crystal & symmetry & method & result \\
\hline
SiSe & #36 & HSE06 & computed bandgap 1.76 eV \\
Ti$_6$N$_7$ & #164 & r²SCAN+rVV10 & mean atomic volume 9.4 Å³ per atom \\